- MgCrO₂ (#166): DFT (LDA) (remark: not the ground state) N(E) within ~0.2 eV of EF 0.422 states/eV per atom, ⟨vF⟩ 2.527 10⁵ m/s, spin polarization near the Fermi level -31.81 %, maximum local spin moment 2.041 μB
- HfSnGe₄Si₂O₁₆ (#12), sheared by +1.5% between the [001] and [010] axes: HSE06@PBE computed minimum direct energy gap 4.021 eV